Calculated properties

NbReS3Se (space group P3m1, trigonal); PBE+D3(BJ); E_f: -0.72 eV/atom
calcium hydride chloride (CaHCl) (space group P6_3/mmc, hexagonal); DFT (PBEsol); calculated direct gap Eg,dir: 3.543 eV
Lu4PtAuAg2 (space group R-3m, rhombohedral); PET-OMAD-S (machine-learned potential); G_VRH: 34.57 GPa; VRH-averaged elastic modulus E: 92.67 GPa; elastic constant C11: 146.0 GPa; elastic constant C12: 74.84 GPa; elastic constant C13: 69.29 GPa; elastic constant C33: 152.9 GPa
BaSrMg4As4 (space group P-3m1, trigonal); revPBE; orientationally averaged effective hole mass (harmonic average): 0.261 mₑ
HfZr2N3 (space group C2/m), -2% uniaxial strain along [001]; DFT (PBEsol); density of states within about 0.4 eV of the Fermi energy: 0.312 states/eV per atom; E_strained − E_unstrained: 5.327 meV atom⁻¹; uniaxial stress (+ tensile, − compressive): -7.442 GPa
BaPbSn2O6 (space group P4/mmm), -0.5% uniaxial strain along [001]; SevenNet-0 (machine-learned potential); cell volume per atom: 14.3 Å^3/atom
MgCdTe2 (space group R3m); DFT (PBEsol); cell volume per atom: 33.8 Å^3/atom
MoPt (space group P-6m2, hexagonal), at 8 GPa; DFT (PBEsol); cell volume per atom: 14.6 Å^3/atom
Hf3Zr3Al6C10 (space group P-3m1, trigonal); PET-OMAD-S (machine-learned potential); E_f: -0.61 eV/atom
Ta2WMoSe8 (space group P3m1, trigonal), +1.5% uniaxial strain along [11-20]; PBE+D3(BJ); cell volume per atom: 20.7 Å^3/atom
CsCl-type PdMn, +3% biaxial strain in the (110) plane, other dimensions held; DFT (PBE); calculated band gap: 0.00 eV; vs lab value: unstrained PdMn (P4/mmm): band gap = 0 eV (metallic, no gap)
Ti2Cl3Br3, sheet; DFT (LDA) (remark: without LO-TO splitting); ω_max(Γ): 367 cm⁻¹
WSeTe (space group R3m); rev-vdW-DF2; wavenumber of the lowest-lying optical phonon at the Brillouin zone centre (negative if imaginary): 136.4 cm⁻¹
C40 vanadium disilicide, -1.6% uniaxial strain along [11-20]; DFT (PBEsol); density of states within about 0.2 eV of the Fermi energy: 0.588 states/eV per atom; E_strained − E_unstrained: 3.991 meV atom⁻¹; uniaxial stress (+ tensile, − compressive): -6.293 GPa
Sn3MgO4 (space group Amm2, orthorhombic), +0.8% biaxial strain in the (001) plane; PBE+D3(BJ); lattice constant a: 3.937 Å; lattice parameter b: 7.607 Å; lattice constant c: 9.338 Å; mass density: 5.277 g cm⁻³; mean distance to the closest neighbouring atom: 2.119 Å; shortest O–neighbor distance in the first coordination shell: 2.005 Å
HfTi3O8 (space group Cmmm, orthorhombic), -3% biaxial strain in the (100) plane; GLLB-SC; orientationally averaged effective hole mass (harmonic average): 2.093 mₑ